Computed values

PET-OMat-S (machine-learned potential) run on MgTe (Fm-3m) finished: total energy per atom referenced to the wurtzite (B4) structure = 65.00 meV atom⁻¹